* Zr3AlC2 MAX phase, ruthenium substitutional on aluminum (Ru_Al), 1/6 substitution: r2SCAN density of states within about 0.4 eV of the Fermi level 0.338 states/eV per atom
* Ba3Mg3CdAu4 (space group Cm): PBEsol density of states within about 0.4 eV of the Fermi level 0.542 states/eV per atom, energy of mixing from Ba3Mg4Au4 and Ba3Cd4Au4 in the Immm structure -5.856 meV/atom
* Ba2V2Ni2AsP3 (space group C2): r2SCAN volume 20 Å³ per atom
* monoclinic zirconium oxide (space group P2_1/c), cadmium substitutional on zirconium (Cd_Zr), 1/8 substitution: PBEsol substitution energy 11.0 eV
* Ru3Ir2NiAl2 (space group P4/mmm), (110)-oriented surface, 3.9 Å thick film: optB88-vdW (remark: doubtful: it includes the strain energy of another functional's geometry) surface energy 2.8 J/m²
* Rb2MoCl4Br2 (space group I4/mmm): PBEsol net magnetic moment 0.2 μB per atom
* Hf4SSe5Te2 (space group P3m1), neutral vacant hafnium site (Va_Hf) (site 2 of 4), 36 atoms per supercell: SCAN density of states within about 0.4 eV of the Fermi level 0.118 states/eV per atom
* CsPtF6, (11-20) film, about 8 Å thick (on the ordered crystal's own axes), with Br for the outermost F: LDA work function 6.2 eV
* Pb3Sn2S3Se2 (space group Cm), iodine substitutional on selenium (I_Se) (next to 6 Pb), 1/6 substitution: r2SCAN mean distance from the doped site to its 6 nearest neighbours 3.350 Å
* Cd3S2Te (space group P6_3mc), (10-10)-oriented surface, 11.1 Å thick film: HSE06 calculated band gap 1.5 eV
* NiRu4 (space group I4/mmm): mTASK calculated band gap 0.0 eV
* W2Mo2Co (space group Cm), (010)-oriented surface, 6.3 Å thick film: PBEsol net magnetic moment 0.2 μB per atom